surface reaction SiH4_ad → SiH3_ad + H_ad on Si-terminated NbSi2(10-12) in the presence of 5.2 coadsorbed I per nm², in-plane cell area 1.53 nm² by harmonic transition-state theory on r2SCAN+rVV10//rev-vdW-DF2 (remark: the same calculation in rev-vdW-DF2 missed its lab check on clean surfaces' barriers; the layer rearranges into a higher form than its reference, and a lower one may exist; the surface itself rearranges) → log10 of the forward rate constant in s⁻¹ (200 °C) 10.8, log10 of the forward rate constant in s⁻¹ (300 °C) 11.2, log10 of the forward rate constant in s⁻¹ (400 °C) 11.5
MgZnSe2 in P-4m2, Sn atom occupying a Se lattice site, ordered phase of the alloy by DD-RSH-CAM → transition level above valence band (+1/0) 1.78 eV, transition level below conduction band (+1/0) 1.97 eV, transition level above valence band (0/-1) 2.57 eV, transition level below conduction band (0/-1) 1.18 eV
wurtzite aluminium nitride, O atom occupying a N lattice site complexed with a Zr atom occupying an Al lattice site, charge +1, spin 1/2, about Cs symmetry, nucleus: Al with 4 N at 1.86 to 1.93 Å, 2.95 Å from the atom with the most spin, mean of 2 alike by r2SCAN on HSE06 geometries (remark: the isotropic part lacks core polarization) → isotropic ²⁷Al hyperfine coupling a 7.04 MHz, axial ²⁷Al hyperfine coupling b (A∥ = a + 2b) -0.42 MHz
HfO2(-111) (monoclinic, clean surface), C atom (bonded to 2 F and C, and to O of the surface) of intact adsorbed hexafluorobutadiene, areal coverage of 0.76 per square nanometer by r2SCAN+rVV10 (remark: at best metastable, as a reacted form is lower) → shortest bond length C-F 1.36 Å, longest bond length C-F 1.37 Å, bond length C-C 1.52 Å, bond length C-O (to the surface) 1.35 Å, height above the adsorbate-free surface's top heavy atom 1.4 Å
hydroxylated α-cristobalite SiO2(101) (single silanols, 4.9 OH/nm²), band of the torsion of OH bonded to Hf (one mode per cell) at the reacting site after the step Hf-O-H* + Ti(OMe)4 → Hf-O-Ti(OMe)3* + MeOH (earlier: HfCl4 binds at O-H and loses Cl as HCl, then H2O replaces the grafted group's Cl with OH, releasing HCl (three times)), in-plane cell area of 1.6 nm² by DFT-PBEsol (remark: not checked against measurements; the product may have lower forms; less sure, as it couples to atoms that were held; rough, from few k-points) → infrared intensity (per cell, summed over both in-plane directions) 9.8 km/mol
elementary step CH3CH2OH* → CH2CH2OH* + H* on CH2CHCH2-covered Ru(0001) with 2.9 preadsorbed CH2CHCH2 per nm², in-plane cell area 1.02 nm² by harmonic transition-state theory on optB88-vdW//rev-vdW-DF2 (remark: the same calculation in rev-vdW-DF2 missed its lab check on clean surfaces' barriers; any barrier to entering the layer is left out) → log10 of the reaction probability per collision from the gas (300 °C, if the layer doesn't block it) -6.3
gaseous ZnPh2, name: diphenylzinc by G0W0@ωB97X-D3(BJ)//ωB97X-D3(BJ) (remark: not checked against measurements) → binding energy of occupied level 14 (counted from the highest, with levels of like energy grouped) 17.0 eV, binding energy of occupied level 15 (counted from the highest, with levels of like energy grouped) 17.2 eV, binding energy of occupied level 16 (counted from the highest, with levels of like energy grouped) 19.2 eV, binding energy of occupied level 17 (counted from the highest, with levels of like energy grouped) 19.3 eV, binding energy of occupied level 18 (counted from the highest, with levels of like energy grouped) 23.2 eV, binding energy of occupied level 19 (counted from the highest, with levels of like energy grouped) 26.1 eV
clean (10-10) facet of GaN, etch step SOCl2(g) → Cl (on 1 Ga) + SOCl (on 1 Ga and 1 N) (SOCl2 breaking its S-Cl bond), simulation cell of 0.99 nm² by HSE06-D3(BJ)//r2SCAN+rVV10 (remark: a lower product lies off this path) → computed gap of the thin slab with its surface states (with the products adsorbed) 2.67 eV
bare GaAs(111)A(2×2) slab, reaction H2S(g) → SH* + H* (dissociative adsorption; SH goes to the Ga atom and H to the As atom) at two bonded surface atoms (bare Ga and bare As), A = 1.66 nm² per surface cell by r2SCAN+rVV10 → Bader charge of the reacting Ga atom at the transition state 0.80 e, Bader charge of the reacting As atom at the transition state -0.55 e, Bader charge of the reacting S atom at the transition state -0.34 e, Bader charge of the reacting H atom at the transition state 0.08 e
Al-substituting Ta at the [001] symmetric tilt Σ5 (310) grain boundary in CsCl-type RhAl, substituted for Al where the boundary is most open, one solute atom per 0.84 nm² of grain boundary by DFT-r2SCAN (remark: not checked against measurements) → segregation energy from a substitutional site in bulk RhAl (negative if bound) -1.06 eV
thermal ALD of Rh on Rh(111) from [RhCl(PF3)2]2, then AlH3(N(CH3)3), doses: 10 Pa for 2 s then 100 Pa for 10 s, with 5 s purges by a mean-field microkinetic model on rev-vdW-DF2 (worse than guessing on published processes) (remark: this model missed its lab check; saturation is unsure, as dense layers rebuild the surface; the cycles deposit an excess of the co-reactant's metal, off the film's composition, with solid RhAl favoured; the co-reactant alone keeps depositing its own metal; not yet steady; the outcome rests on a by-product's vapour pressure, which is very unsure) → net Rh growth per cycle (200 °C) 12 atoms/nm²
amorphous In-Ga mixed oxide with a molar In-to-Ga ratio of 2:1, In atom (bonded to 6 O at 2.10 to 2.30 Å), melt-quench model no. 5, without defects by DFT-r2SCAN (remark: such values missed their lab check, which had only other elements; a learned potential made the glass) → quadrupole coupling C_Q of ¹¹⁵In -148 MHz, field-gradient asymmetry η 0.63
initially bare monoclinic WO3(001), after adsorbing 5.5 HCl per nm², removal of one surface atom as H2O(g), 1.08 nm² cell by RPBE//r2SCAN+rVV10 (remark: not checked against measurements; an upper bound) → removal energy (at the easiest site found, with any ligands taken from the surface) 0.61 eV
rutile SnO2 in P42/mnm, Zn on Sn's site, charge +2, spin 2, about C2v symmetry, nucleus: Sn with 6 O at 2.00 to 2.16 Å, 2.16 Å from the atom with the most spin, mean of 2 alike by DFT-HSE06 (remark: a lower, rearranged state exists; the isotropic part lacks core polarization) → principal ¹¹⁹Sn hyperfine value (smallest in size) 35.1 MHz, principal ¹¹⁹Sn hyperfine value (middle in size) 36.7 MHz, principal ¹¹⁹Sn hyperfine value (largest in size) 40.6 MHz
V_As near the HfO2/GaAs(001) interface (Ga-terminated GaAs), 4.7 Å from interface 1 toward the GaAs bulk, top cation-terminated (001) GaAs/HfO2 boundary, bonds to 4 Ga by DFT-r2SCAN (remark: one site in one model; a metastable level in HSE06; the defect moves or rebonds away from this site; not converged with the cell's size; the same calculation in HSE06 missed its lab check) → transition level above valence band of GaAs (-2/-3) 0.56 eV
oxygen interstitial near the heterointerface of an amorphous Al2O3 film on amorphous In3GaZn2O8, in a-In3GaZn2O8, 2.6 Å from interface 2, nearest neighbours 1 O + 1 Zn (q = +1) and 1 Ga + 1 In + 1 Zn (q = -2) by DFT-HSE06 (remark: one site in one model; the glass itself may hold the carrier; not converged with the cell's size; this method missed its lab check) → transition level above valence band of amorphous In3GaZn2O8 (+1/0) 0.94 eV, transition level below conduction band of amorphous In3GaZn2O8 (+1/0) 1.32 eV, transition level above valence band of amorphous Al2O3 (+1/0) 1.43 eV, transition level below conduction band of amorphous Al2O3 (+1/0) 4.00 eV
α-Al2O3 in R-3c, Re on Al's site, in its lowest form at each charge by DFT-r2SCAN (remark: not checked against measurements) → transition level above valence band (+1/0) 4.06 eV, pressure coefficient of the transition level's height above the valence band (+1/0) 3 meV/GPa, pressure coefficient of the transition level's depth below the conduction band (+1/0) 47 meV/GPa
product complex of the gas-phase protolysis Ti(N(CH3)2)2Cl2 + N2H4 → Ti(N(CH3)2)(NH2NH)Cl2 + HN(CH3)2, spin multiplicity 1 by r2SCAN-D4//ωB97X-D3(BJ) (remark: not checked against measurements) → enthalpy at 298 K relative to the separated reactants -73.4 kJ/mol
N_O point defect close to the interface of amorphous Al2O3 on amorphous InGaZn4O7, 6.4 Å from interface 1 in a-InGaZn4O7, coordinated by 1 Ga, 1 In and 2 Zn by TASK (remark: one site in one model; one charge is only metastable; the glass itself may hold the carrier; includes a wider rearrangement of the stack; not converged with the cell's size; the same calculation in HSE06 missed its lab check) → transition level above valence band of amorphous InGaZn4O7 (+4/+3) -0.53 eV
Mo(110), with half a layer of O in threefold hollows (2×1), band of the rock of NH2 bonded to Mo and N (mixed with the twist of NH2 bonded to Mo and N; bend of NH bonded to two Mo and N; one mode per cell) at the reacting site after the step N2H4 → NHNH2* + H* (N2H4 dissociates at a bond to H), 1.1 nm² cell by r2SCAN+rVV10 (remark: such values missed their lab check in r2SCAN+rVV10; the product may have lower forms) → harmonic wavenumber 636 cm-1, harmonic wavenumber with D in place of H 477 cm-1
O vacancy with added N near the amorphous HfO2/amorphous In2O3 interface, at a depth of 6.5 Å in amorphous In2O3 from interface 1 by DFT-HSE06 (remark: one site in one model; a lower structure may be missing; the defect moves or rebonds away from this site; includes a wider rearrangement of the stack; an unsure charge correction; its depth differs with its charge; not checked against measurements) → binding energy (positive if bound) relative to a free N atom (Fermi level at the VBM of amorphous In2O3) 12.18 eV, binding energy (positive if bound) relative to a free N atom (Fermi level at mid-gap of amorphous In2O3) 9.13 eV, binding energy (positive if bound) relative to a free N atom (Fermi level at the CBM of amorphous In2O3) 6.07 eV
amorphous 2:1:3 indium-gallium-zinc oxide, O atom (bonded to 2 In and 2 Zn; 2.96 Å from the defect) at an O vacancy holding one H (charge -1; as H on metal; the missing O was bonded to 1 In, 1 Ga and 1 Zn; nearest metals Zn at 1.7 Å, Ga at 1.7 Å, In at 2.3 Å, In at 2.8 Å and Zn at 3.2 Å) by DFT-r2SCAN (remark: not checked against measurements; a learned potential made the glass; it may ionize in a larger cell; metals trap two of the electrons, and in HSE06 such forms are almost never as stable as charge +1; without the cell's charged background, about 0.2 eV higher per unit of positive charge; with the core hole its sign may differ) → initial-state O 1s binding-energy shift (relative to its element's mean in the defect-free film) 0.27 eV, initial-state O 1s binding-energy shift (relative to the same atom without the defect) 0.11 eV
gas-phase conversion of Ta(CH3O)I4 to Ta(CH3O)2I3 via protonolysis by CH3OH with release of HI by ωB97M-V//ωB97X-D3(BJ) → Eckart tunneling factor at the highest transition state (100 °C) 1, Eckart tunneling factor at the highest transition state (200 °C) 1, Eckart tunneling factor at the highest transition state (300 °C) 1, Eckart tunneling factor at the highest transition state (400 °C) 1
NbAl3 (niobium trialuminide) in I4/mmm, Mg atom occupying a Nb lattice site by DFT-r2SCAN (remark: not checked against measurements) → solution energy (against bulk Mg and bulk Nb) 2.88 eV
P42/nmc tetragonal polymorph of ZrO2 with 3.12% of the anion sites substituted by N and 3.12% by Cl, Zr32O60N2Cl2 cell at its equilibrium lattice parameters by r2SCAN+rVV10 (remark: not checked against measurements; the tetragonal cell is distorted, and is tetragonal only on average) → Hill bulk modulus 174 GPa, Hill shear modulus 43 GPa
amorphous Ga-Zn mixed oxide with a molar Ga-to-Zn ratio of 2:1, Ga atom (bonded to 5 O at 1.84 to 2.00 Å), melt-quench model no. 8, without defects by HSE06 on r2SCAN geometries (remark: such values missed their lab check; a learned potential made the glass) → quadrupole coupling C_Q of ⁷¹Ga 15.4 MHz
monolayer of MoS2, then modified (S replaced by F: 1.4 per nm²), recoil ejection of F from the surface, kick along the outward normal to the F atom, which has 3 F-Mo bonds to the surface and lies 0.27 Å below the highest atom, 1.40 nm² cell at 0 K by PBEsol on r2SCAN geometries (remark: not checked against measurements) → frozen-atom removal energy (to take neutral F far away with every atom frozen) 4.87 eV
CH2CCH2(a) → CH2CCH(a) + H(a) on the Al-terminated (100) face of NiAl by harmonic transition-state theory on r2SCAN+rVV10//rev-vdW-DF2 (remark: the same calculation in rev-vdW-DF2 missed its lab check on barriers) → log10 of the forward rate constant in s⁻¹ (200 °C) 2.7, log10 of the forward rate constant in s⁻¹ (300 °C) 4.5, log10 of the forward rate constant in s⁻¹ (400 °C) 5.8, log10 of the backward rate constant in s⁻¹ (300 °C, per site at unit coverages) 1.9, log10 of the reaction probability per collision from the gas (300 °C) 0.0
the reaction Ni(CH3N(CH2)CH2CH(CH3)O)(dmap)* → Ni(dmap)* + CH3N(CH2)CH2CH(CH3)O* on Ni(111), dmap: 1-dimethylamino-2-propoxide by harmonic transition-state theory on r2SCAN+rVV10//rev-vdW-DF2 (remark: the same calculation in rev-vdW-DF2 missed its lab check on barriers; the barrier may be too low, as DFT didn't follow the whole path) → log10 of the backward rate constant in s⁻¹ (300 °C, per site at unit coverages) 6.8
amorphous In-Ga mixed oxide with a molar In-to-Ga ratio of 1:1, Ga atom (bonded to 4 O; 3.88 Å from the defect) at an O vacancy (charge +2; the missing O was bonded to 2 In and 1 Ga; nearest metals In at 2.3 Å, In at 2.4 Å, Ga at 3.3 Å, In at 3.4 Å and In at 3.6 Å) by HSE06 on r2SCAN geometries (remark: such values missed their lab check; a learned potential made the glass) → quadrupole coupling C_Q of ⁷¹Ga -17.9 MHz
amorphous 4:1:1 indium-gallium-zinc oxide, O atom (bonded to 2 In and 1 Ga; 3.00 Å from the defect) at an O vacancy (charge 0; the missing O was bonded to 3 In and 1 Zn; nearest metals In at 1.9 Å, In at 2.2 Å, Zn at 2.5 Å, In at 2.6 Å and Ga at 3.2 Å) by HSE06 on r2SCAN geometries (remark: such values missed their lab check; a learned potential made the glass) → quadrupole coupling C_Q of ¹⁷O 5.37 MHz
single-layer PtS2 stacked on polar single-layer Al2Te3 with the α-In2Se3 structure, 2×2 PtS2 on the octahedral side of a √3×√3 polar layer strained to match, 30° twist, P away from PtS2 by rev-vdW-DF2 (remark: not checked against measurements) → valence band maximum relative to the vacuum above -5.951 eV, conduction band minimum relative to the vacuum above -5.104 eV